Calculated properties

- Pt5GaAl2 (space group Pbam): DFT-r2SCAN real permittivity ε′ at 633 nm -1.0, imaginary part of the dielectric function at 633 nm 29
- tetragonal YbFe2P2 (space group I4/mmm, No. 139): DFT-r2SCAN real permittivity ε′ at 633 nm 3.0, imaginary part of the dielectric function at 633 nm 16
- orthorhombic KRhPaS3 (space group Cmcm, No. 63): DFT-r2SCAN real permittivity ε′ at 633 nm 4.1, imaginary part of the dielectric function at 633 nm 7.3
- tetragonal RhIr (space group I4_1/amd, No. 141): DFT-r2SCAN real permittivity ε′ at 633 nm -30, imaginary part of the dielectric function at 633 nm 39